When the gas-phase protolysis InHCl2 + H2 → InH2Cl + HCl is calculated with ωB97X-D3(BJ), the r(In–H) for the bond formed in the first product is 1.70 Å, the first-product Mayer bond order for the newly created In–H bond is 0.95, the Hirshfeld stockholder charge on the first product's indium atom is 0.55 e, the H-Cl distance (new bond, second product) is 1.28 Å and the H–Cl Mayer bond order in the second product (new bond) is 0.99.